Simulation summary

Calculations on a free-standing (111) slab, 0.61 nm thick, of cobalt disilicide (Fm-3m, no. 225) (6 atomic layers, both faces Si-terminated and cut 0.77 Å above the next Co layer, with 8.2 O atoms/nm² adsorbed in an ordered layer on the top face, 300 K, current along [1-21]) with RPBE on rescaled r2SCAN geometries (remark: not checked against measurements) yield a ballistic conductance normalised to width of 6.88 G₀/nm, a ballistic conductance per unit cross-sectional area of 0.858 ×10¹⁵ S/m², a specific ballistic conductance (G/A) divided by its bulk value of 1.08, a conductivity relative to bulk at the same constant relaxation time of 0.673 and a ballistic conductance ratio G/G_clean (same crystallographic direction) of 0.851.